Computed values

compound & symmetry & system & theory & result \\
\hline
Sr2NiH4 & C2/c & gap: HSE06, wavelength: 480, thickness: 500 & r2SCAN with independent particles and HSE06's gap & spread of the absorption onset energy E$_{onset}$ between polarisations 0.21 eV; optical absorption coefficient α at 480 nm 19.87 per μm; theoretical maximum solar cell efficiency for a film 500 nm thick 24.1 %; ε$_∞$ (IPA) 5.44 \\
As$_4$Ca$_3$ & Fdd2 & gap: G0W0, wavelength: 589, thickness: 500 & r2SCAN with independent particles and G0W0's gap & spread of the absorption onset energy E$_{onset}$ between polarisations 0.18 eV; optical absorption coefficient α at 589 nm 30.93 per μm; theoretical maximum solar cell efficiency for a film 500 nm thick 21.9 %; ε$_∞$ (IPA) 10.86 \\
CuKSe & P6$_3$/mmc & gap: HSE06, wavelength: 808, thickness: 500 & r2SCAN with independent particles and HSE06's gap & spread of the absorption onset energy E$_{onset}$ between polarisations 2.56 eV; optical absorption coefficient α at 808 nm 4.44 per μm; theoretical maximum solar cell efficiency for a film 500 nm thick 33.1 %; ε$_∞$ (IPA) 5.78 \\
rhombohedral GaLaO$_3$ & R-3c & gap: HSE06, wavelength: 589, thickness: 500 & r2SCAN with independent particles and HSE06's gap & spread of the absorption onset energy E$_{onset}$ between polarisations 0.18 eV; optical absorption coefficient α at 589 nm 0.00 per μm; ε$_∞$ (IPA) 4.27; V-number 42.6 \\